Compound & Functional & Remark & Barrier height Φ_Bn [eV] & Barrier height Φ_Bp [eV] \\
\hline
Fm-3m NbC(100) on P-4m2 AlGaAs2(112) [zincblende (110)] & r2SCAN+rVV10 with HSE06 band edges & this method failed a lab check: a barrier's change between two metals on one substrate & 1.12 & 0.629 \\
tetragonal CdZnTe2(100) [zincblende (110)] covered by C15 ZrW2(110) & r2SCAN+rVV10 with HSE06 band edges & this method failed a lab check: a barrier's change between two metals on one substrate & 0.803 & 0.726 \\
rock-salt lithium fluoride (100) covered by CsCl-type PrHg(100) & r2SCAN+rVV10 with HSE06 band edges & this method failed a lab check: a barrier's change between two metals on one substrate; 4f levels left out & 3.58 & 8.27 \\
single-layer hafnium disulfide/indium(101) interface & r2SCAN+rVV10 with HSE06 band edges & this method failed a lab check: a barrier's change between two contacts, against spectra & 0.246 & 1.81 \\